Computed values

crystal; symmetry; method; E_form [eV per atom]
RbNiSbF6; P3; r2SCAN; -2.49
W2NbAl; P42/mmc; r2SCAN; -0.16
OsTlOCl4; C2/m; r2SCAN+rVV10; -0.98
MgCdZnTe3; R3m; TPSS; -0.56
ordered Al0.5Ga0.5As0.75Sb0.25; Amm2; WC; -0.29
Ba2C2Te; C2/m; r2SCAN; -0.93
TiWVC3; P3m1; SevenNet-l3i5 (machine-learned potential); -0.46
TaV2C; Cmcm; PBEsol; -0.43
LuScTe; P4/nmm; PBEsol; -0.83
FeGaGe; F-43m; PBEsol; -0.02
CsKRb2Li4Te4; I4mm; optPBE-vdW; -1.14
Ti5HfN6; P-3m1; PBEsol; -1.90